Simulation summary

[r²SCAN] CoCuTi2 [Imm2], on the lattice of CoCuAl2: density of states within about 0.2 eV of the Fermi level = 0.913 states/eV per atom, mean Fermi velocity = 2.608 10⁵ m/s
[LDA] hexagonal Ba2Rh [No. 186]: density of states within about 0.2 eV of the Fermi level = 0.691 states/eV per atom
[BEEF-vdW] orthorhombic NbSi2C3 [No. 44]: density of states within about 0.2 eV of the Fermi level = 0.421 states/eV per atom
[rVV10] orthorhombic CaLaIn4 [No. 44], -3% [100] uniaxial strain: density of states within about 0.2 eV of the Fermi level = 0.562 states/eV per atom
[TM] L12 VIr3: density of states within about 0.2 eV of the Fermi level = 0.515 states/eV per atom, mean Fermi velocity = 4.890 10⁵ m/s
[SCAN+rVV10] tetragonal Pb2NbO4 [No. 139]: density of states within about 0.2 eV of the Fermi level = 0.383 states/eV per atom
[LDA] tetragonal TiRhNi2 [No. 139]: density of states within about 0.2 eV of the Fermi level = 1.358 states/eV per atom, mean Fermi velocity = 1.799 10⁵ m/s, spin polarisation near the Fermi level = -5.78 %, largest spin moment on one atom = 0.067 μB
[TM] tetragonal ordered Hf0.5Ti0.5In0.5Al0.5 [No. 99]: density of states within about 0.2 eV of the Fermi level = 0.822 states/eV per atom, mean Fermi velocity = 3.221 10⁵ m/s
[HISS] orthorhombic Nb4VN5 [No. 38]: density of states within about 0.2 eV of the Fermi level = 0.029 states/eV per atom
[WC+SOC] Sc2S [P4/nmm]: density of states within about 0.2 eV of the Fermi level = 0.843 states/eV per atom
[r²SCAN] tetragonal CaRhGeSi2 [No. 107], same cell size and shape as SrRhGeSi2: density of states within about 0.2 eV of the Fermi level = 0.367 states/eV per atom, Drude plasma energy (mean over directions) = 4.183 eV, Drude plasma energy (in the basal plane) = 4.058 eV, Drude plasma energy (along c) = 4.423 eV, resistivity times mean free path, ρλ (mean over directions) = 17.36 10⁻¹⁶ Ω m², resistivity times mean free path, ρλ (in the basal plane) = 17.98 10⁻¹⁶ Ω m²
[TM] cubic AuAg [No. 227] (remark: doubtful): density of states within about 0.2 eV of the Fermi level = 0.306 states/eV per atom
[OFR2] rhombohedral Nb2W5 [No. 166]: density of states within about 0.2 eV of the Fermi level = 0.411 states/eV per atom
[r²SCAN] orthorhombic PdAgO2 [No. 53]: density of states within about 0.2 eV of the Fermi level = 0.498 states/eV per atom
[r²SCAN] Cd3ZnIn2 [P4/mmm]: density of states within about 0.2 eV of the Fermi level = 0.353 states/eV per atom, Drude plasma energy (mean over directions) = 9.329 eV, Drude plasma energy (in the basal plane) = 9.702 eV, Drude plasma energy (along c) = 8.537 eV, resistivity times mean free path, ρλ (mean over directions) = 8.514 10⁻¹⁶ Ω m², resistivity times mean free path, ρλ (in the basal plane) = 8.043 10⁻¹⁶ Ω m²
[BEEF-vdW] tetragonal Rh2ZnGe [No. 123]: density of states within about 0.2 eV of the Fermi level = 0.403 states/eV per atom, mean Fermi velocity = 4.154 10⁵ m/s